AuZr [P4/nmm, #129] by PBEsol (remark: without LO-TO splitting) → ω_max(Γ) 216 cm-1
Co4NbRh [F-43m, #216] by HSE06 (remark: doubtful: the run may have ended in a false, metastable or unconverged electronic or spin state) → lowest zone-centre optic mode frequency (negative when imaginary) -332.8 cm-1
Al2InNP2 [P3m1, #156] by PET-OMat-S (machine-learned potential) → mean atomic volume 19.1 A^3/atom
CHfN3Nb3 [I4mm, #107] by HSE06 → formation energy -1.13 eV/atom
W2P [I4/mcm] by TM → mean atomic volume 14.0 A^3/atom
Na2O4RbSb [I-42m, #121], under biaxial strain of +3% in the (001) plane, other dimensions fixed by HSE06 → calculated band-gap energy 4.33 eV
Ag3AuIn2 [Amm2, #38] by HSE06 → mean atomic volume 19.2 A^3/atom
KBC [P-6m2] by PBEsol+D3(BJ) → polycrystalline shear modulus in the Voigt-Reuss-Hill approximation 105.8 GPa, Hill-averaged Young's modulus 250.6 GPa, elastic stiffness coefficient c11 408.0 GPa, elastic stiffness coefficient c12 71.09 GPa, elastic stiffness coefficient c13 -0.04 GPa, elastic stiffness coefficient c33 273.2 GPa